{"formula": "MgAg2Al2", "sg": "C2/m", "xc": "DFT (LDA)", "density of states within about 0.2 eV of the Fermi level [states/eV per atom]": 0.264}
{"formula": "HfZrMoAu", "sg": "F-43m", "xc": "r2SCAN+rVV10", "density of states within about 0.2 eV of the Fermi level [states/eV per atom]": 0.761, "mean Fermi velocity [10⁵ m/s]": 4.210}
{"formula": "Mg6In2O", "sg": "P4/mmm", "xc": "DFT (r2SCAN)", "remark": "doubtful: the average over energy may be far from the value at the Fermi level itself, and can even change the other way", "density of states within about 0.2 eV of the Fermi level [states/eV per atom]": 0.295}
{"formula": "VRh2Cu", "sg": "Ama2", "case": "lattice parameters set to VRh2Pt values", "xc": "DFT (r2SCAN)", "density of states within about 0.2 eV of the Fermi level [states/eV per atom]": 0.578}
{"formula": "Zn4Cu2Ga", "sg": "I4/mmm", "case": "on the lattice of Au4Cu2Ga", "xc": "DFT (r2SCAN)", "density of states within about 0.2 eV of the Fermi level [states/eV per atom]": 0.284}
{"formula": "TiAl2Si2", "sg": "P-3m1", "case": "lattice parameters set to ScAl2Si2 values", "xc": "DFT (PBEsol)", "density of states within about 0.2 eV of the Fermi level [states/eV per atom]": 0.475, "Drude plasma energy (mean over directions) [eV]": 2.314, "Drude plasma energy (in the basal plane) [eV]": 2.563, "Drude plasma energy (along c) [eV]": 1.710, "resistivity times mean free path, ρλ (mean over directions) [10⁻¹⁶ Ω m²]": 29.66, "resistivity times mean free path, ρλ (in the basal plane) [10⁻¹⁶ Ω m²]": 25.27}
{"formula": "MoPtAl2", "sg": "P4/mmm", "case": "biaxial ε∥ = -2%, (001) plane", "xc": "rev-vdW-DF2", "density of states within about 0.2 eV of the Fermi level [states/eV per atom]": 0.750, "mean Fermi velocity [10⁵ m/s]": 3.022, "energy relative to the unstrained cell [meV/atom]": 4.386, "mean in-plane stress, positive in tension [GPa]": -2.246}
{"formula": "V5Pb", "sg": "Cmmm", "xc": "SOGGA", "density of states within about 0.2 eV of the Fermi level [states/eV per atom]": 0.913}
{"formula": "MnCuGa", "sg": "P6_3/mmc", "xc": "WC", "density of states within about 0.2 eV of the Fermi level [states/eV per atom]": 0.631, "spin polarisation near the Fermi level [%]": -36.89, "largest spin moment on one atom [μB]": 3.125}
{"formula": "AgCuSi", "sg": "F-43m", "xc": "HISS+SOC", "density of states within about 0.2 eV of the Fermi level [states/eV per atom]": 0.304, "mean Fermi velocity [10⁵ m/s]": 13.38}
{"formula": "WV2S5Te", "sg": "Cm", "case": "lattice parameters set to WMo2S5Te values", "xc": "DFT (r2SCAN)", "density of states within about 0.2 eV of the Fermi level [states/eV per atom]": 0.326, "spin polarisation near the Fermi level [%]": -31.26, "largest spin moment on one atom [μB]": 0.878}
{"formula": "Fe3Zn", "sg": "P4/mmm", "xc": "SCAN", "density of states within about 0.2 eV of the Fermi level [states/eV per atom]": 0.544, "mean Fermi velocity [10⁵ m/s]": 4.624, "spin polarisation near the Fermi level [%]": -43.39, "largest spin moment on one atom [μB]": 2.844}
{"formula": "RbF2", "sg": "I4/mmm", "xc": "MS1", "density of states within about 0.2 eV of the Fermi level [states/eV per atom]": 1.561, "mean Fermi velocity [10⁵ m/s]": 0.881}
{"formula": "Pd2B", "sg": "Pnnm", "case": "uniaxial strain ∥ [001]: -1%", "xc": "MN15-L", "density of states within about 0.2 eV of the Fermi level [states/eV per atom]": 0.249}
{"formula": "NaO3", "sg": "P2_1", "case": "uniaxial strain ∥ [001]: +0.5%", "xc": "OFR2", "density of states within about 0.2 eV of the Fermi level [states/eV per atom]": 1.147}
{"formula": "CrIrTe", "sg": "Cmcm", "xc": "HSE06+D3(BJ)", "density of states within about 0.2 eV of the Fermi level [states/eV per atom]": 0.224, "shear modulus (Hill average) [GPa]": 75.35, "Young's modulus (Hill average) [GPa]": 176.6, "Poisson's ratio (Hill average)": 0.172}
{"formula": "ScSnTe", "sg": "P4/nmm", "xc": "r2SCAN+SOC", "density of states within about 0.2 eV of the Fermi level [states/eV per atom]": 0.462}
{"formula": "Au5Pb", "sg": "R32", "xc": "OFR2", "density of states within about 0.2 eV of the Fermi level [states/eV per atom]": 0.285}
{"formula": "Y2TiIn2", "sg": "Immm", "case": "on the lattice of Y2ScIn2", "xc": "TM", "density of states within about 0.2 eV of the Fermi level [states/eV per atom]": 0.898, "spin polarisation near the Fermi level [%]": 15.34, "largest spin moment on one atom [μB]": 1.037}
{"formula": "L12 Ni3Sn", "sg": "Pm-3m", "case": "-1.5% biaxial strain in the (001) plane", "xc": "OFR2", "density of states within about 0.2 eV of the Fermi level [states/eV per atom]": 0.655, "mean Fermi velocity [10⁵ m/s]": 1.541, "energy relative to the unstrained cell [meV/atom]": 4.930, "mean in-plane stress, positive in tension [GPa]": -4.528}
{"formula": "RbCu4P3", "sg": "R-3m", "xc": "hybrid DFT (HSE06)", "density of states within about 0.2 eV of the Fermi level [states/eV per atom]": 0.358}
{"formula": "ScCu2", "sg": "P6/mmm", "case": "on the lattice of ScZn2", "xc": "DFT (r2SCAN)", "density of states within about 0.2 eV of the Fermi level [states/eV per atom]": 0.699, "mean Fermi velocity [10⁵ m/s]": 4.540, "Drude plasma energy (mean over directions) [eV]": 5.438, "Drude plasma energy (in the basal plane) [eV]": 5.976, "Drude plasma energy (along c) [eV]": 4.157, "resistivity times mean free path, ρλ (mean over directions) [10⁻¹⁶ Ω m²]": 9.648}
{"formula": "AuPdIn2", "sg": "Pm", "xc": "HSEsol", "density of states within about 0.2 eV of the Fermi level [states/eV per atom]": 0.294}
{"formula": "Mo4CuPt3", "sg": "Amm2", "xc": "DFT (r2SCAN)", "density of states within about 0.2 eV of the Fermi level [states/eV per atom]": 0.608}